DFT results

rhombohedral ordered Mg$_{0.8}$Zn$_{0.2}$Se [R3m] / r²SCAN+rVV10 (remark: no self-trapped carrier was found) / self-trapping energy E$_{ST}$ of a hole 0.00 eV